Calculated properties

compound  system  method  remark  NQCC C_Q for ¹⁷O [MHz]  quadrupolar asymmetry parameter ηQ
a-InGaZnO4 (low density, 4.75 g/cc)  O atom (neighbours Zn at 1.94 Å (which has 4 O), In at 2.03 Å (5 O), In at 2.08 Å (3 O); 3.32 Å from the defect) at interstitial H (charge -1; as H on metal; nearest metals In at 1.7 Å, Zn at 2.8 Å, Ga at 3.6 Å and Ga at 3.8 Å)  DFT-r2SCAN  such values missed their lab check; a learned potential made the glass; usually not the lowest form at this charge  5.04  0.35